DFT results

Q: What does r²SCAN on PBEsol geometries give for randomly distributed substitutional B on N sites in Ta₂N (P3̄m1) (9% of N sites, equivalent to 3.0 per 100 total lattice sites)?
A: The rough share of the projected density of states at the Fermi level (on Ta) is 95 %, the rough share of the projected density of states at the Fermi level (on N) is 5 % and the rough share of the projected density of states at the Fermi level (on B) is 0.0 %.

Task: estimate the r²SCAN on PBEsol geometries result for antisite disorder in Al5Mo (R-3c) (long-range order parameter 0.74, where 1 is ordered and 0 random).
Answer: rough share of the projected density of states at the Fermi level (on Al) 26 % and rough share of the projected density of states at the Fermi level (on Mo) 74 %

Task: estimate the r²SCAN on PBEsol geometries result for randomly distributed substitutional Cl on N sites in TaN (Fm3̄m) (12% of N sites, equivalent to 5.8 per 100 total lattice sites) (remark: the perfect host distorts too; the lattice partly rebuilt itself on relaxing; a cell changed shape, which a film might not allow).
Answer: rough share of the projected density of states at the Fermi level (on Ta) 88 %, rough share of the projected density of states at the Fermi level (on N) 11 % and rough share of the projected density of states at the Fermi level (on Cl) 1 %

Q: What does r²SCAN on PBEsol geometries give for randomly placed interstitial H atoms in RhAl (Pm-3m) (11.8 per 100 lattice sites)?
A: The rough share of the projected density of states at the Fermi level (on Rh) is 95 %, the rough share of the projected density of states at the Fermi level (on Al) is 5 % and the rough share of the projected density of states at the Fermi level (on H) is 0.0 %.